Calculated properties

PET-OMat-S (machine-learned potential) predicts that tetragonal ZrAsP (P4/nmm) has a Hill shear modulus of 53.59 GPa, a Young's modulus E in the Hill approximation of 138.4 GPa, a C11 of 176.7 GPa, a C12 of 78.73 GPa, a C13 of 61.04 GPa and a C33 of 244.6 GPa. MACE-MPA-0+D3(BJ) (machine-learned potential) gives orthorhombic In5GaAs4Sb2 (C222) a Hill shear modulus of 19.81 GPa, a Young's modulus E in the Hill approximation of 52.86 GPa, a highest Γ-point phonon frequency of the simulation cell of 229.9 cm-1, a Poisson's ratio (Voigt–Reuss–Hill average) of 0.334, an estimated Vickers hardness (empirical correlation) of 2.992 GPa and a polycrystalline longitudinal sound velocity of 3.789 km s⁻¹. DFT (PBEsol) predicts that Au2Ga2SeTe3 (C2) has a Hill shear modulus of 19.97 GPa, a Young's modulus E in the Hill approximation of 53.65 GPa, a Poisson's ratio (Voigt–Reuss–Hill average) of 0.343, a polycrystalline longitudinal sound velocity of 3.375 km s⁻¹, a polycrystalline transverse sound velocity of 1.649 km s⁻¹ and an elastic Debye temperature θ_D of 181.3 K. DFT (PBEsol) predicts that trigonal zinc tantalum fluoride (ZnTaF6) (P312) has a Hill shear modulus of 20.67 GPa, a Young's modulus E in the Hill approximation of 53.58 GPa, a C11 of 58.42 GPa, a C12 of 31.42 GPa, a C13 of 33.84 GPa and a C33 of 87.39 GPa. HSE06+D3(BJ) predicts that CuSiSO2 (Pmc21) (remark: doubtful) has a Hill shear modulus of 24.91 GPa, a Young's modulus E in the Hill approximation of 62.95 GPa, a highest Γ-point phonon frequency of the simulation cell of 1031 cm-1 and a Poisson's ratio (Voigt–Reuss–Hill average) of 0.264. DFT (LDA) gives tetragonal AgIn3As2S2 (P-4m2) a Hill shear modulus of 20.69 GPa, a Young's modulus E in the Hill approximation of 55.96 GPa, a C11 of 102.2 GPa, a C12 of 37.08 GPa, a C13 of 53.57 GPa and a C33 of 77.37 GPa. DFT (PBEsol) gives monoclinic Cd2Hg3SSeTe3 (Cm) a Hill shear modulus of 14.46 GPa, a Young's modulus E in the Hill approximation of 39.23 GPa, a highest Γ-point phonon frequency of the simulation cell of 259.4 cm-1, an energy relative to the composition-weighted average of Cd5SSeTe3 and Hg5SSeTe3 in their Cm forms of -2.656 meV atom⁻¹, a Poisson's ratio (Voigt–Reuss–Hill average) of 0.356 and a polycrystalline longitudinal sound velocity of 3.029 km s⁻¹. vdW-DF3-opt2 gives rhombohedral bismuth aluminum fluoride (BiAlF6) (R-3) (remark: doubtful: it relaxed to a cell whose proportions differ from the given one's by over 8%) a Hill shear modulus of 24.33 GPa, a Young's modulus E in the Hill approximation of 56.41 GPa, a C11 of 54.68 GPa, a C12 of -4.55 GPa and a C13 of 23.71 GPa. DFT (PBEsol) predicts that Ba3SrZn2As2Sb2 (Pm) has a Hill shear modulus of 13.48 GPa, a Young's modulus E in the Hill approximation of 34.85 GPa, a highest Γ-point phonon frequency of the simulation cell of 255.7 cm-1, an energy relative to the composition-weighted average of Ba2ZnAsSb and Sr2ZnAsSb in their P21/m forms of 3.424 meV atom⁻¹, a Poisson's ratio (Voigt–Reuss–Hill average) of 0.292 and a polycrystalline longitudinal sound velocity of 2.973 km s⁻¹. MACE-MPA-0 (machine-learned potential) predicts that orthorhombic scandium gallium nitride (Sc2Ga3N5) (Imm2) has a Hill shear modulus of 55.27 GPa, a Young's modulus E in the Hill approximation of 146.5 GPa, a Poisson's ratio (Voigt–Reuss–Hill average) of 0.325, a polycrystalline longitudinal sound velocity of 6.685 km s⁻¹, a polycrystalline transverse sound velocity of 3.401 km s⁻¹ and an elastic Debye temperature θ_D of 484.7 K. PET-OMat-S (machine-learned potential) gives tetragonal titanium niobium nitride (TiNb2N) (P4/nmm) a Hill shear modulus of 47.53 GPa, a Young's modulus E in the Hill approximation of 131.7 GPa, a C11 of 275.2 GPa, a C12 of 124.2 GPa, a C13 of 159.8 GPa and a C33 of 293.3 GPa. PET-MAD-S 1.6 (machine-learned potential) gives tetragonal scandium indium nitride (ScInN2) (I4_1/amd) a Hill shear modulus of 119.1 GPa, a Young's modulus E in the Hill approximation of 296.6 GPa, a C11 of 326.1 GPa, a C12 of 124.0 GPa, a C13 of 135.6 GPa and a C33 of 307.3 GPa. DFT (PBEsol) predicts that cubic vanadium ruthenium arsenide (VRuAs) (F-43m) has a Hill shear modulus of 58.02 GPa, a Young's modulus E in the Hill approximation of 158.8 GPa, a C11 of 263.3 GPa, a C12 of 170.8 GPa, a C44 of 67.54 GPa and a Poisson's ratio (Voigt–Reuss–Hill average) of 0.369. PET-OMAD-S+D3(BJ) (machine-learned potential) predicts that rhombohedral InGa5BAs7 (R3m) has a Hill shear modulus of 35.51 GPa, a Young's modulus E in the Hill approximation of 91.62 GPa, a C11 of 122.3 GPa, a C12 of 48.46 GPa, a C13 of 40.33 GPa and a C33 of 153.3 GPa. MACE-MPA-0 (machine-learned potential) gives HfV3Ru4 (P4/mmm) a Hill shear modulus of 55.10 GPa, a Young's modulus E in the Hill approximation of 151.5 GPa, a C11 of 301.8 GPa, a C12 of 139.5 GPa, a C13 of 187.3 GPa and a C33 of 207.6 GPa. SevenNet-l3i5 (machine-learned potential) gives rhombohedral thallium cadmium lead bromide (Tl2CdPbBr6) (R3) a Hill shear modulus of 3.25 GPa, a Young's modulus E in the Hill approximation of 9.24 GPa, a C11 of 27.13 GPa, a C12 of 23.16 GPa, a C13 of 15.82 GPa and a C33 of 22.46 GPa.